Computed values

crystal; system; theory; remark; result
α-cristobalite SiO₂(101) surface with 4.9 single silanol groups per nm²; "band of the twist of CH2 bonded to C and N (mixed with the wag of CH2 bonded to two C; the higher in wavenumber of 2 such; one mode per cell) at the reacting site after the step O-H* + SiMe3(NC4H8) → O-SiMe2(NC4H8)* + CH4, 1.6 nm² supercell"; rev-vdW-DF2; "not checked against measurements; the product may have lower forms"; integrated IR absorption intensity per cell, polarised along the surface normal 0.0 km/mol
amorphous InGaZnO₄ slab bearing 6.9 OH per square nanometer of surface; "band of the Si-O stretch of OH bonded to Si (mixed with the bend of OH bonded to Ga and In; bend of OH bonded to two Zn; one mode per cell) at the reacting site after the step O-SiH3* + H2O → O-SiH2(OH)* + H2 (earlier: SiH3(NiPr2) binds at O-H and loses NiPr2 as HNiPr2), 1.2 nm² supercell"; r2SCAN+rVV10; "not checked against measurements; one small patch, and a learned potential made the glass; the product may have lower forms"; integrated IR absorption intensity per cell, polarised along the surface normal 4.7 km/mol
hydroxylated (1̄11) surface of monoclinic HfO₂ with 2.3 terminal OH/nm² and 2.3 bridging OH/nm²; "band of the bend of OH bonded to two Hf (mixed with the Hf-O stretch of OH bonded to Hf; the 5th highest in wavenumber of 7 such; one mode per cell) at the reacting site before the step O-H* + O-Hf(OH)3* → (O)2Hf(OH)2* + H2O (earlier: HfCl4 binds at O-H and loses Cl as HCl, then H2O replaces the grafted group's Cl with OH, releasing HCl (three times)), 1.3 nm² supercell"; PBEsol; not checked against measurements; integrated IR absorption intensity per cell, polarised along the surface normal 160 km/mol
otherwise H-terminated Si(111); band of the symmetric Si-H stretch of SiH3 bonded to Si (one mode per cell) at the reacting site after the step Si2H6(g) → Si2H5* + H* (at two neighbouring top atoms (bare Si and bare Si)), 1.2 nm² supercell; rev-vdW-DF2; "not checked against measurements; the product may have lower forms"; integrated IR absorption intensity per cell, polarised along the surface normal 38 km/mol
clean Ir(111); "band of the skeletal bend at N bonded to two C, Ir and Ti (mixed with the symmetric Ti-N stretch of N bonded to two C, Ir and Ti; rock of CH3 bonded to N; the higher in wavenumber of 2 such; one mode per cell) at the reacting site after the step Ti(NMe2)4 → Ti(NMe2)3* + NMe2*, 1.0 nm² supercell"; r2SCAN+rVV10; "not checked against measurements; the product may have lower forms"; integrated IR absorption intensity per cell, polarised along the surface normal 5.0 km/mol
β-Si₃N₄(0001) surface terminated with 6.0 NH₂ and 6.0 NH per nm²; "band of the rock of NH2 bonded to Si (the lower in wavenumber of 2 such; 2 modes per cell) at the reacting site after the step N-H* + MoCl5 → N-MoCl4* + HCl, 1.5 nm² supercell"; rev-vdW-DF2; "not checked against measurements; other bonds also changed, which the equation doesn't show; the product may have lower forms"; integrated IR absorption intensity per cell, polarised along the surface normal 1.4 km/mol
clean Mo(110); "band of the C-H stretch of CH3 bonded to Mo and Si (the 3rd highest in wavenumber of 3 such; one mode per cell) at the reacting site after the step SiHMe3 → SiMe3* + H*, 1.1 nm² supercell"; PBEsol; "not checked against measurements; the product may have lower forms"; integrated IR absorption intensity per cell, polarised along the surface normal 0.2 km/mol
clean Rh(111); band of the antisymmetric C-H stretch of CH3 bonded to O (2 modes per cell) at the reacting site before the step OMe* → O* + CH3* (earlier: OMe is adsorbed alone), 1.0 nm² supercell; r2SCAN+rVV10; not checked against measurements; integrated IR absorption intensity per cell, polarised along the surface normal 0.0 km/mol
clean W(110); "band of the antisymmetric W-C stretch of C bonded to O and three W (mixed with the skeletal bend at C bonded to O and three W; the lower in wavenumber of 2 such; one mode per cell) at the reacting site after the step Mo(CO)6 → Mo(CO)5* + CO*, 1.1 nm² supercell"; rev-vdW-DF2; "not checked against measurements; the product may have lower forms"; integrated IR absorption intensity per cell, polarised along the surface normal 0.1 km/mol
hydroxyl-terminated α-Al₂O₃(0001) (15.3 μ-OH/nm²); "band of the C-C stretch of CH2 bonded to C and Si (mixed with the rock of CH3 bonded to C; the higher in wavenumber of 2 such; one mode per cell) at the reacting site after the step O-H* + Si(nPr)Cl3 → O-Si(nPr)Cl2* + HCl, 1.4 nm² supercell"; PBEsol; "not checked against measurements; the product may have lower forms; rough, from few k-points"; infrared intensity per cell, sum of the two in-plane polarizations 28 km/mol
bare AlN(10-10); "band of the rock of CH3 bonded to N (mixed with the antisymmetric N-C stretch of CH3 bonded to N; the lower in wavenumber of 2 such; 12 modes per cell) at the reacting site after the step Hf(NMe2)4 → Hf(NMe2)3* + NMe2*, 0.9 nm² cell"; PBEsol; "not checked against measurements; the product may have lower forms"; integrated IR absorption intensity per cell, polarised along the surface normal 3.5 km/mol
Ru(0001), with a quarter layer of O in hcp hollows (2×2); "band of the C-H stretch of CH3 bonded to N (the 3rd highest in wavenumber of 3 such; one mode per cell) at the reacting site after the step Ti(NMe2)4 → Ti(NMe2)3* + NMe2*, 1.0 nm² cell"; PBEsol; "not checked against measurements; the product may have lower forms"; integrated IR absorption intensity per cell, polarised along the surface normal 53 km/mol